Simulation summary

bare Ru(0001), reaction [C8H17O3P]H* + HfCp(NMe2)3 → [C8H17O3P]Hf(C5H5)(NMe2)2* + HNMe2 (HfCp(NMe2)3 = (cyclopentadienyl)tris(dimethylamido)hafnium) at a full inhibitor layer of octylphosphonic acid (bound by OctPO3H2 → PC8H18O3* + ½ H2; 5.7 per nm²), less one molecule per cell,, 1.57 nm² cell, gas at 10 Pa by transition-state theory on optB88-vdW//r²SCAN+rVV10 (remark: not checked against measurements; from a constrained structure, not a true saddle; the final products' energy is unknown; the reference layer relaxed to a lower form; with estimated vibrations) → log10 of the net rate per site in s⁻¹, ignoring competing reactions (150 °C) -79.1, log10 of the net rate per site in s⁻¹, ignoring competing reactions (250 °C) -65.3, log10 of the net rate per site in s⁻¹, ignoring competing reactions (350 °C) -55.9
OH-terminated amorphous HfO2 (6.7 OH nm⁻²), reaction O-H* + Hf(NMe2)4 → O-Hf(NMe2)3* + HNMe2 (Hf(NMe2)4 = tetrakis(dimethylamido)hafnium) at a full inhibitor layer of phenylphosphonic acid (bound by PhPO3H2 + OH* → PC6H5O3* + H* + H2O; 3.3 per nm²), lateral cell area: 1.19 nm² by ωB97M-V//r²SCAN+rVV10 (remark: not checked against measurements; a surface atom is drawn up, over an unknown barrier; one patch of a glass that a learned potential made) → reaction energy (from the separated reactants to the adsorbed products) 0.53 eV, reaction energy (from the separated reactants to the separated products) 0.19 eV
Si(100)-(2×1), with one H on each dimer atom, carrying the product of RuO4 → RuO3* + O* (with further changes of bonds, opening one of the surface's Si-Si bonds, with one of its O inserted into a bond of the surface), H2 adsorbed, 1.18 nm² cell by r²SCAN+rVV10 (remark: the precursor's own reaction is doubtful; the reference surface relaxed to a lower form) → shortest distance from the molecule's H to the surface's Ru 3.17 Å
a-MoO3 surface (4.1 OH nm⁻²) representing the native oxide of molybdenum, reaction O-[C4H12NSi]* + HfCl4 → O-HfCl3* + [C4H12NSi]Cl at a full inhibitor layer of bis(dimethylamino)dimethylsilane (bound by SiMe2(NMe2)2 + H* → SiC4H12N* + C2H7N; 2.0 per nm²), lateral cell area: 1.46 nm² by HSE06-D3(BJ)//r²SCAN+rVV10 (remark: not checked against measurements; an unconfirmed saddle; one patch of a glass that a learned potential made) → transition-state energy (relative to the separated reactants) 0.20 eV, activation barrier (from the adsorbed state) 1.13 eV